We ran HSE06 on CdV2O6 (Amm2) and found that its formation energy per atom is -2.1 eV per atom. We ran LDA on Ti3GaC (Pm-3m) and found that its formation energy per atom is -0.7 eV per atom. We ran PBEsol on BaSrYFeO6 (F-43m) and found that its formation energy per atom is -2.6 eV per atom. When CdGePAs (I2_12_12_1) is calculated with PBEsol+D3 (remark: doubtful: it includes the strain energy of another functional's geometry), the formation energy per atom is -0.1 eV per atom. We ran PBEsol on BaAg2ZnSb (Imm2) and found that its formation energy per atom is -0.3 eV per atom. When Cd2MgSSe2 (P-3m1) is calculated with LDA, the formation energy per atom is -0.8 eV per atom. When LiTiPtGa (F-43m) is calculated with MACE-MPA-0 (machine-learned potential), the formation energy per atom is -0.8 eV per atom. When MgCdZnPbS4 (I-4) is calculated with PET-OMAD-S (machine-learned potential), the formation energy per atom is -0.8 eV per atom. When HfPtTe4 (P1) is calculated with PET-OMAD-S (machine-learned potential) (remark: doubtful: it includes the strain energy of another functional's geometry), the formation energy per atom is -0.5 eV per atom. When MnWP2 (P6_3/mmc) is calculated with PET-OMat-S (machine-learned potential), the formation energy per atom is -0.5 eV per atom. We ran r2SCAN on AlGeNO2 (Imma) and found that its formation energy per atom is -1.4 eV per atom. When InAgO (Cmme) is calculated with r2SCAN+rVV10 (remark: doubtful: it includes the strain energy of another functional's geometry), the formation energy per atom is -0.4 eV per atom. We ran r2SCAN on Cu3TeS3F (R3m) and found that its formation energy per atom is -0.5 eV per atom. We ran SCAN on Cr6IrRh (Pm-3) (remark: doubtful: it includes the strain energy of another functional's geometry) and found that its formation energy per atom is 0.0 eV per atom. When HfTi2N (Cmc21) is calculated with PBEsol, the formation energy per atom is -1.0 eV per atom. When H2Mg2O3 (P-3m1) is calculated with BEEF-vdW, the formation energy per atom is -2.0 eV per atom.